{"compound": "VPd3Au2", "space_group": "Cmmm, No. 65", "method": "PBEsol", "remark": "not the ground state", "longitudinal speed of sound in a polycrystal [km/s]": 4.507, "transverse speed of sound in a polycrystal [km/s]": 2.265, "elastic Debye temperature [K]": 306.2}
{"compound": "Cs2MgPbCl6", "space_group": "Fm-3m, No. 225", "method": "PET-MAD-S 1.6 (machine-learned potential)", "longitudinal speed of sound in a polycrystal [km/s]": 3.584, "transverse speed of sound in a polycrystal [km/s]": 1.958, "elastic Debye temperature [K]": 207.4}
{"compound": "ScGa5N6", "space_group": "Cm, No. 8", "method": "PBEsol", "longitudinal speed of sound in a polycrystal [km/s]": 7.153, "transverse speed of sound in a polycrystal [km/s]": 3.809, "elastic Debye temperature [K]": 556.0}
{"compound": "Hf5ZrGa3N3", "space_group": "Cm", "method": "PBEsol", "longitudinal speed of sound in a polycrystal [km/s]": 5.266, "transverse speed of sound in a polycrystal [km/s]": 3.119, "elastic Debye temperature [K]": 414.5}
{"compound": "Na3TeO4Cl", "space_group": "P-43m, No. 215", "method": "MACE-MPA-0 (machine-learned potential)", "longitudinal speed of sound in a polycrystal [km/s]": 3.529, "transverse speed of sound in a polycrystal [km/s]": 1.452, "elastic Debye temperature [K]": 185.6}
{"compound": "MgCu4Zn", "space_group": "F-43m, No. 216", "method": "PET-OMat-S (machine-learned potential)", "longitudinal speed of sound in a polycrystal [km/s]": 4.633, "transverse speed of sound in a polycrystal [km/s]": 2.286, "elastic Debye temperature [K]": 318.7}
{"compound": "MnNi5", "space_group": "Cmmm, No. 65", "method": "PBEsol", "longitudinal speed of sound in a polycrystal [km/s]": 6.219, "transverse speed of sound in a polycrystal [km/s]": 3.417, "elastic Debye temperature [K]": 515.5}
{"compound": "ScIrCoAl", "space_group": "F-43m", "method": "PET-OMat-S (machine-learned potential)", "longitudinal speed of sound in a polycrystal [km/s]": 5.490, "transverse speed of sound in a polycrystal [km/s]": 2.984, "elastic Debye temperature [K]": 407.5}
{"compound": "Ta2NbC2N", "space_group": "Cm, No. 8", "method": "PBEsol", "longitudinal speed of sound in a polycrystal [km/s]": 6.725, "transverse speed of sound in a polycrystal [km/s]": 3.824, "elastic Debye temperature [K]": 567.9}
{"compound": "YScS2", "space_group": "P4/mmm, No. 123", "method": "r2SCAN", "longitudinal speed of sound in a polycrystal [km/s]": 6.369, "transverse speed of sound in a polycrystal [km/s]": 3.512, "elastic Debye temperature [K]": 432.2}
{"compound": "RuGe", "space_group": "Pm-3m", "method": "r2SCAN", "longitudinal speed of sound in a polycrystal [km/s]": 5.619, "transverse speed of sound in a polycrystal [km/s]": 2.697, "elastic Debye temperature [K]": 377.9}
{"compound": "Li3AsSe4", "space_group": "P-43m, No. 215", "method": "PBEsol", "longitudinal speed of sound in a polycrystal [km/s]": 3.267, "transverse speed of sound in a polycrystal [km/s]": 1.582, "elastic Debye temperature [K]": 184.8}